Simulation summary

- otherwise H-covered Si(111), band of the antisymmetric Ge-H stretch of GeH3 bonded to Si (2 modes per cell) at the reacting site after the step GeH4(g) → GeH3* + H* (at two neighbouring top atoms (bare Si and bare Si)), 1.2 nm² cell: rev-vdW-DF2 (remark: the product may have lower forms) intensity-weighted ⟨ν̃_harm⟩ 2063 cm^-1